{"compound": "hafnium zirconium copper silicide (HfZrCuSi4)", "space_group": "#63", "method": "r2SCAN", "formation energy per atom [eV atom⁻¹]": -0.56}
{"compound": "SrAu4Si2", "space_group": "Cmmm", "method": "r2SCAN", "formation energy per atom [eV atom⁻¹]": -0.42}
{"compound": "intermetallic Ce2MgNi2", "space_group": "#127", "method": "r2SCAN", "formation energy per atom [eV atom⁻¹]": -0.25}
{"compound": "EuLi2GeO2S2", "space_group": "#5", "method": "r2SCAN", "formation energy per atom [eV atom⁻¹]": -1.87}